PtGe2 contact to AlGaN2(000-1) | r2SCAN | energy per unit interface area: 1.64 J/m²
Ru contact to InAlP2(001) | r2SCAN | energy per unit interface area: 0.82 J/m²
CoSn2 contact to β-Ga2O3(100) | r2SCAN | energy per unit interface area: 0.95 J/m²
ScPd on AlGaAs2(001) | r2SCAN | energy per unit interface area: 0.10 J/m²
NbCrN contact to Si(111) | r2SCAN | energy per unit interface area: 0.47 J/m²
HfRh3 contact to AlP(001) | r2SCAN | energy per unit interface area: 0.20 J/m²
Au5Sn contact to Ga2AsSb(001) | r2SCAN | energy per unit interface area: 0.18 J/m²
ZrNi2Si2 contact to F-terminated diamond(100) | r2SCAN | energy per unit interface area: -1.99 J/m²